Simulation summary

PBEsol run on Ag4Al3 (No. 12) finished: formation energy = -0.09 eV per atom
SevenNet-0 (machine-learned potential) run on Ti3AgAl4 (P2/m), neutral Ti vacancy (next to 8 Al and 4 Ti), 32-atom cell, from the pure elements finished: formation enthalpy = 1.78 eV
MGGAC run on Pd10Au2InBi3 (No. 47) finished: calculated energy gap = 0.00 eV
r2SCAN run on Mg3Rh2Zn4 (No. 12) finished: calculated energy gap = 0.00 eV
SevenNet-l3i5 (machine-learned potential) run on Au4Cu3Ga (Fmmm) (remark: doubtful: it relaxed to a cell whose proportions differ from the given one's by over 8%) finished: volume per atom = 15.5 Å³/atom
BEEF-vdW run on ZrSn2Se6 (No. 148), nanosheet, layer number N = 1 finished: ionization potential = 6.36 eV
PBEsol run on Co2Ag (P-3m1), (10-11) surface, 4.5 Å film finished: net magnetic moment μ = 1.13 μB/atom
r2SCAN run on Ti3W4 (No. 42) finished: density of states within about 0.2 eV of the Fermi energy = 1.118 states/eV per atom